Computed values

compound & space group & system & theory & volume [Å³/atom] \\
\hline
ThCr2Si2-type LuIr$_{2}$Si$_{2}$ & - & - & DFT (PBE) & 16.3 \\
trigonal LaAgOSe & P3m1, #156 & - & DFT (PBE) & 23.9 \\
triclinic ScInSnSiO$_{7}$ & P1, #1 & - & MACE-MPA-0 (machine-learned potential) & 13.5 \\
monoclinic InAl$_{3}$N$_{4}$ & Cm, #8 & uniaxial strain ∥ [010]: +3% & DFT (PBEsol) & 11.8 \\
monoclinic Ga$_{5}$Al$_{3}$P$_{4}$As$_{4}$ & Cm, #8 & - & DFT (PBEsol) & 21.5 \\
tetragonal In$_{2}$AsSb & P-4m2, #115 & - & revPBE & 33.5 \\
BaSrTi2O6 & Pm & - & PET-MAD-S 1.6 (machine-learned potential) & 12.5 \\
PbCdSnTe3 & Cm & - & DFT (PBE) & 33.3 \\